Calculated properties

Task: estimate the DFT-r2SCAN result for Li incorporated on the Nb sublattice (LiNb) in A15 triniobium tin (1 out of 24).
Answer: density of states within about 0.4 eV of the Fermi energy 0.932 states/eV per atom

Task: estimate the DFT-HSE06 result for a neutral Mg antisite on the Ca site (MgCa) in CaMgCu [No. 57] (periodic cell with 24 atoms).
Answer: density of states within about 0.4 eV of the Fermi energy 0.402 states/eV per atom